wurtzite aluminum nitride, substitutional Sr impurity at the Al site by DD-RSH-CAM (remark: a lower state may be missing; this method missed its lab check on levels) → emission linewidth at 300 K for electron capture by the 0 charge state 0.62 eV
alpha-cristobalite SiO2 (101) surface carrying 4.9 × 10¹⁴ single silanols/cm², band of the umbrella of SiH3 bonded to O (one mode per cell) at the reacting site after the step O-H* + SiH3(NiPr2) → O-SiH3* + HNiPr2, in-plane cell area of 1.6 nm² by PBEsol (remark: not checked against measurements; the product may have lower forms) → out-of-plane IR intensity per cell 150 km/mol
*AlBr2 → *AlBr + *Br on the Al/Sc-terminated Al3Sc(111) facet by rev-vdW-DF2 → Al–Br distance in the transition state, breaking bond 3.17 Å, imaginary frequency of the transition state (magnitude, rigid slab) 61 1/cm, Q_ads^TS (Bader, net) -0.73 e, ΔZPE‡ (forward) -0.01 eV
bare (-111)-oriented monoclinic HfO2 surface, ordered monolayer of the amine C10H6F17N (R-NH2 → RNH2*, R = 1H,1H,2H,2H-perfluorodecyl), molecules packed at 3.44 per nm², 3 to a cell by rev-vdW-DF2 (remark: this kind of calculation missed its lab check; such tilts were far too large) → average tail tilt angle from the surface normal 25 °
porous methylated silica glass (SiCOH) containing two CH3 groups per three Si (modeled by Si27C18O45H54), reaction Si-O + NH3 → Si-NH2 + H-O of one molecule with one Si-O bond, lowest of all such bonds tested by PBE0-D3(BJ) on r2SCAN+rVV10 geometries (remark: barely checked against measurements; the glass is a bond-switching model; probably about 0.2 eV too low, to judge by coupled cluster on molecules) → E(TS) − E(free molecule) − E(empty glass) 0.99 eV
gaseous Cd(OH), name: hydroxocadmium by binary-encounter-Bethe (BEB) theory on Hartree-Fock orbitals with an ωB97M-V threshold (remark: not checked against measurements) → total electron-impact ionization cross section at 10 eV 0.246 Å², total electron-impact ionization cross section at 12 eV 0.582 Å², total electron-impact ionization cross section at 15 eV 1.28 Å², total electron-impact ionization cross section at 20 eV 2.34 Å², total electron-impact ionization cross section at 30 eV 4.09 Å², total electron-impact ionization cross section at 50 eV 5.68 Å²
(111)-oriented bixbyite In2O3 with a hydroxylated surface (bridging OH: 3.4 nm⁻²), band of the symmetric Hf-Cl stretch of Cl bonded to Hf (one mode per cell) at the reacting site after the step O-H* + HfCl4 → O-HfCl3* + HCl, in-plane cell area of 1.8 nm² by r2SCAN+rVV10 (remark: not checked against measurements; the product may have lower forms; less sure, as it couples to atoms that were held) → out-of-plane IR intensity per cell 11 km/mol
amorphous InGaZnO4 quenched at 270 K/ps, Ga atom (bonded to 4 O; 3.24 Å from the defect) at interstitial H (charge -1; as a hydroxyl; nearest metals In at 2.7 Å, In at 2.8 Å, Ga at 3.2 Å, In at 3.5 Å and Zn at 3.5 Å) by HSE06 on r2SCAN geometries (remark: such values missed their lab check; a learned potential made the glass; it may ionize in a larger cell; metals trap two of the electrons, and in HSE06 such forms are almost never as stable as charge +1) → ⁷¹Ga quadrupole coupling C_Q (eQV_zz/h) 8.4 MHz
a-InGaZnO (In:Ga:Zn = 1:1:4), O atom (bonded to 1 Ga and 3 Zn; 3.90 Å from the defect) at an O vacancy holding one H (charge +1; as H on metal; the missing O was bonded to 4 Zn; nearest metals Zn at 2.0 Å, Zn at 2.0 Å, Zn at 2.0 Å, Zn at 3.0 Å and Zn at 3.4 Å) by r2SCAN (remark: not checked against measurements; a learned potential made the glass; without the cell's charged background, about 0.2 eV higher per unit of positive charge; with the core hole its sign may differ) → O 1s binding energy shift in the initial-state approximation, relative to the O mean in the pristine film 0.12 eV, ΔEB(O 1s, initial state) with respect to the same site in the defect-free cell -0.23 eV
the gas-phase reaction Ta(iPr)F4 → TaHF4 + propene by ωB97M-V//PBE0-D3(BJ) (remark: not checked against measurements) → one-step activation enthalpy at 298 K 134.7 kJ/mol, single-step Gibbs free energy barrier at 298 K and 1 bar 140 kJ/mol, single-step Gibbs free energy barrier at 500 K and 1 bar 144 kJ/mol, single-step Gibbs free energy barrier at 700 K and 1 bar 148 kJ/mol
trilayer WS2–MoS2–WS2 stacked AbA–BcB–AbA from the bottom up, site order bottom to top, uppercase = anion, coherently strained layers by rev-vdW-DF2 (remark: not checked against measurements) → Δz between the facing atomic planes of layers 1 and 2 (bottom layer = 1) 3.030 Å, Δz between the facing atomic planes of layers 2 and 3 (bottom layer = 1) 3.030 Å
tetragonal HfO2 in P42/nmc with Al at 6.25% and Ti at 3.12% of the cation sites and O vacancies at 1.56% of the O sites for charge neutrality, fully relaxed, single Hf29Al2TiO63 SQS by r2SCAN (remark: not checked against measurements; the tetragonal cell is distorted, and is tetragonal only on average) → orientationally averaged ε∞ 4.64
a-InGaZnO (In:Ga:Zn = 10:1:1), O atom (bonded to 4 In at 2.13 to 2.24 Å), melt-quench model no. 4, without defects by r2SCAN with semicore states (remark: such values missed their lab check; a learned potential made the glass) → ¹⁷O quadrupolar coupling constant C_Q -0.89 MHz
the aqueous cleavage of the Si-Ge bond of Si(OH)3-GeH3 (a cluster model of SiGe) by OH⁻, 3 further explicit waters, etchant at 1 mol/L, associative path by ωB97M-V/C-PCM//B3LYP-D4 (remark: this method missed its lab check) → ΔG(separated reactants → product complex) at 25 °C -100.9 kJ/mol
the gas-phase ion-pair formation e⁻ + FeBr → Fe⁺ + Br⁻ + e⁻ by r2SCAN-D4//ωB97X-D3(BJ) (remark: not checked against measurements; a ground state's spin is unsure) → thermodynamic energy threshold E_thr at 0 K 7.72 eV
the aqueous cleavage of the Ge-O bond of Ge(OH)F2-OGe(OH)3 (a cluster model of GeO2) by H3PO4, 3 further explicit waters, etchant at 1 mol/L, associative path by B3LYP-D4/C-PCM (remark: this method missed its lab check) → rise in G at 25 °C evaluated between the same two points as the ωB97M-V barrier 31.6 kJ/mol
pristine Ru(0001), HfCl4 adsorbed on a full inhibitor layer of bis(dimethylamino)dimethylsilane (bound by SiMe2(NMe2)2 → SiC6H17N2* + ½ H2; 1.9 per nm²), less one molecule per cell,, A = 1.57 nm² per cell by transition-state theory on optB88-vdW//r2SCAN+rVV10 (remark: not checked against measurements; with estimated vibrations) → Ea(molecular desorption, 250 °C) in the Arrhenius rate law 2.65 eV, log10 of the rate constant for non-dissociative desorption in s⁻¹ at 150 °C -14.0, log10 of the rate constant for non-dissociative desorption in s⁻¹ at 250 °C -7.9, log10 of the rate constant for non-dissociative desorption in s⁻¹ at 350 °C -3.8
polar Pca2₁ phase of HfO2 with 3.12 cat.% La and F on 1.56% of anion sites, fully relaxed, one Hf31LaO63F SQS, lowest unconstrained polarization switching pathway found for 32 f.u. by HSE06 on r2SCAN+rVV10 geometries (remark: not checked against measurements) → ferroelectric switching energy barrier 69.6 meV per formula unit
bare W(110), reaction [C5H7O2]* + WCl5 → Cl* + [C5H7O2]WCl4* at a full inhibitor layer of acetylacetone (enol) (bound by Hacac → C5H7O2* + ½ H2; 2.7 per nm²), 1.48 nm² cell, gas at 10 Pa by transition-state theory on r2SCAN+rVV10 (remark: not checked against measurements; from a constrained structure, not a true saddle; the adsorbed precursor is ionized, so this holds only at about one per cell; the product can fall back, so it assumes a further step that takes 1 s; the top may be a constrained point on the way into the layer; with estimated vibrations) → log₁₀ of the net reaction rate per surface site (s⁻¹) at 250 °C, side reactions ignored -5.5, log₁₀ of the net reaction rate per surface site (s⁻¹) at 400 °C, side reactions ignored -7.4, log₁₀ of the net reaction rate per surface site (s⁻¹) at 550 °C, side reactions ignored -8.5
amorphous In-Ga-Zn oxide (In:Ga:Zn = 2:1:2), O atom (bonded to 3 In; 2.97 Å from the defect) at an O vacancy holding one H (charge +1; as H on metal; the missing O was bonded to 3 In and 1 Ga; nearest metals Ga at 1.8 Å, In at 2.4 Å, In at 2.5 Å, In at 2.5 Å and Ga at 3.6 Å) by HSE06 on r2SCAN geometries (remark: such values missed their lab check; a learned potential made the glass) → ¹⁷O quadrupolar coupling constant C_Q 5.73 MHz
a 2-atom Pt cluster on Ag(111), unreacted with the surface by RPBE (remark: the same calculation in r2SCAN+rVV10 missed its lab check) → energy of the heaped or upright form less the flat-lying form 1.54 eV
wurtzite Al0.75Sc0.25N doped with 8.33% Ga on the cation sites, (0001) film, biaxial strain ε = -2%, one Al32Sc12Ga4N48 quasirandom cell, no domain walls by PBEsol (remark: not checked against measurements) → piezoelectric tensor element e33 1.60 C/m2, piezoelectric tensor element e31 -0.76 C/m2, piezoelectric tensor element e15 -0.43 C/m2, e31,eff of a substrate-clamped thin film -1.49 C/m2
amorphous Si3N4 with 4.3×10¹⁴ cm⁻² NH2 and 4.3×10¹⁴ cm⁻² NH, reaction [C5H9O2]* + Hf(NMe2)4 → NMe2* + [C5H9O2]Hf(NMe2)3 (Hf(NMe2)4 = tetrakis(dimethylamido)hafnium) at a full inhibitor layer of pivalic acid (bound by tBuCOOH + NH2* → C5H9O2* + NH3; 3.4 per nm²), lateral cell area 1.16 nm², under 10 Pa of gas by transition-state theory on optB88-vdW//r2SCAN+rVV10 (remark: not checked against measurements; from a constrained structure, not a true saddle; its edge-sharing tetrahedra may be unusually reactive; one patch of a glass that a learned potential made; other bonds change too; the slab has a lower form; with estimated vibrations) → Arrhenius activation energy at 250 °C, relative to the adsorbed state 5.70 eV, decadic logarithm of the rate coefficient in s⁻¹ for reaction out of the adsorbed state at 250 °C -46.4, log10 of the reaction probability per surface collision at 250 °C -58.0
Y-doped m-ZrO2 (P21/c), 6.25 cat% Y, with 1.56% compensating O vacancies, film constrained in plane to the (111) net of the polar phase, biaxially strained by +1%, own lowest-energy orientation, alloy modeled by one Zr30Y2O63 SQS by LDA (remark: not checked against measurements) → energy relative to the polar o-phase (Pca2_1) film 34.4 meV per formula unit